Computed values

Mg$_{2}$RhIrSn$_{4}$ (Amm2, No. 38) by r²SCAN => stiffness matrix element C$_{11}$ 165 GPa, stiffness matrix element C$_{12}$ 79.3 GPa, stiffness matrix element C$_{13}$ 64.5 GPa, stiffness matrix element C$_{22}$ 138 GPa, stiffness matrix element C$_{23}$ 73.9 GPa, stiffness matrix element C$_{33}$ 171 GPa
Rb$_{5}$Li$_{6}$B$_{11}$O$_{22}$ (C2, No. 5) by r²SCAN => stiffness matrix element C$_{44}$ 29.2 GPa, stiffness matrix element C$_{55}$ 24.0 GPa, stiffness matrix element C$_{66}$ 27.7 GPa, stiffness matrix element C$_{15}$ 15.3 GPa, stiffness matrix element C$_{25}$ 3.5 GPa, stiffness matrix element C$_{35}$ 13.5 GPa
LaBiS (P4/nmm) by r2SCAN+rVV10 => stiffness matrix element C$_{11}$ 129 GPa, stiffness matrix element C$_{12}$ 67.1 GPa, stiffness matrix element C$_{13}$ 25.1 GPa, stiffness matrix element C$_{33}$ 130 GPa, stiffness matrix element C$_{44}$ 31.7 GPa, stiffness matrix element C$_{66}$ 68.7 GPa
MnMo$_{2}$Se$_{4}$S$_{2}$ (Cc, No. 9) by r2SCAN+rVV10 => stiffness matrix element C$_{44}$ 64.0 GPa, stiffness matrix element C$_{55}$ 13.6 GPa, stiffness matrix element C$_{66}$ 14.0 GPa, stiffness matrix element C$_{15}$ 0.2 GPa, stiffness matrix element C$_{25}$ -2.5 GPa, stiffness matrix element C$_{35}$ -5.0 GPa
Ba$_{2}$PtHfO$_{6}$ (Fm$\bar{3}$m, No. 225) by r²SCAN => stiffness matrix element C$_{11}$ 356 GPa, stiffness matrix element C$_{12}$ 89.3 GPa, stiffness matrix element C$_{44}$ 85.8 GPa
Ca$_{7}$Sn$_{3}$N$_{2}$ (Cmmm, No. 65) by r²SCAN => stiffness matrix element C$_{44}$ 41.5 GPa, stiffness matrix element C$_{55}$ 45.6 GPa, stiffness matrix element C$_{66}$ 46.0 GPa
YCu2Al3 (P6/mmm) by r²SCAN => stiffness matrix element C$_{11}$ 198 GPa, stiffness matrix element C$_{12}$ 51.8 GPa, stiffness matrix element C$_{13}$ 64.3 GPa, stiffness matrix element C$_{33}$ 223 GPa, stiffness matrix element C$_{44}$ 87.6 GPa
FeCo$_{2}$InN (P4/mmm, No. 123) by r²SCAN => stiffness matrix element C$_{11}$ 327 GPa, stiffness matrix element C$_{12}$ 142 GPa, stiffness matrix element C$_{13}$ 123 GPa, stiffness matrix element C$_{33}$ 403 GPa, stiffness matrix element C$_{44}$ 76.6 GPa, stiffness matrix element C$_{66}$ 106 GPa
AgZrTeO$_{6}$ (C2/c, No. 15) by r²SCAN => stiffness matrix element C$_{44}$ 19.3 GPa, stiffness matrix element C$_{55}$ 32.9 GPa, stiffness matrix element C$_{66}$ 48.3 GPa, stiffness matrix element C$_{15}$ 8.7 GPa, stiffness matrix element C$_{25}$ 5.7 GPa, stiffness matrix element C$_{35}$ 19.5 GPa
Ba$_{3}$AlS$_{4}$Br (Pnma, No. 62) by r2SCAN+rVV10 => stiffness matrix element C$_{44}$ 27.8 GPa, stiffness matrix element C$_{55}$ 23.5 GPa, stiffness matrix element C$_{66}$ 21.4 GPa
C16H14CuIN2S3 (P-1) by r2SCAN+rVV10 => stiffness matrix element C$_{45}$ -0.1 GPa, stiffness matrix element C$_{46}$ 0.8 GPa, stiffness matrix element C$_{56}$ -1.1 GPa
Mn$_{2}$Ni (I4$_{1}$/amd, No. 141) by r²SCAN => stiffness matrix element C$_{11}$ 165 GPa, stiffness matrix element C$_{12}$ 114 GPa, stiffness matrix element C$_{13}$ 88.1 GPa, stiffness matrix element C$_{33}$ 177 GPa, stiffness matrix element C$_{44}$ 107 GPa, stiffness matrix element C$_{66}$ 118 GPa